Computed values

SiSe<sub>2</sub> in No. 122, (110) slab, 6.0-Å-thick slab / AM05 / valence band maximum below the vacuum level 6.07 eV
Mg<sub>2</sub>CdHg<sub>2</sub>S<sub>5</sub> in No. 119 / DFT (PBE) / electron effective mass 0.14 m_0
AuCu<sub>3</sub>Sn<sub>4</sub> in No. 12, (010) slab, 6.3-Å-thick slab / RPBE (remark: doubtful: it includes the strain energy of another functional's geometry) / E<sub>surf</sub> 0.77 J/m2
GaAs, (110) slab, 12.2-Å-thick slab / DFT (LDA) / valence band maximum below the vacuum level 5.07 eV [expt.: ionisation energy = 5.47 eV ((110) face, 300 K, photoelectric threshold)]